crystal; symmetry; method; r2SCAN-calculated gap in the absence of spin-orbit effects [eV]
IrSe2F; #12; DFT (r2SCAN); 0.40
Rb2LiSrBr5; Cmc21; DFT (r2SCAN); 5.03
Fr2SnCl6; Fm-3m; DFT (r2SCAN); 3.17
BaZrSiO5; #15; DFT (r2SCAN); 4.55
Na2PbF4; Fd-3m; DFT (r2SCAN); 4.61
GaCl2F; Pnna; DFT (r2SCAN); 4.43
CeBr2Cl6; #15; DFT (r2SCAN); 0.54
NaBiMoO4(SO4); #82; DFT (r2SCAN); 3.66